Simulation summary

formula; symmetry; case; theory; remark; result; observed
MgCdSTe; I212121; As substituting for S, 1 in 8; HSE06; doubtful: it includes the strain energy of another functional's geometry; ΔE_sub 2.48 eV; -
anatase titania; -; -; PBEsol+U; -; "calculated maximum gap around the Fermi energy 2.679 eV; calculated electronic gap between occupied and empty levels 2.679 eV"; band gap = 3.2 eV (anatase)
Co2HfSi2; I4/mmm, #139; -; LDA; -; electronic DOS in a window of about ±0.4 eV centered on the Fermi energy 0.575 states/eV per atom; -
nickel carbodiimide; Cmcm, #63; neutral C-on-N antisite (CN), 32-atom cell; PBEsol; -; "mean outward NN displacement Δr around the defect 0.020 Å; greatest distance moved by any host atom 0.055 Å"; -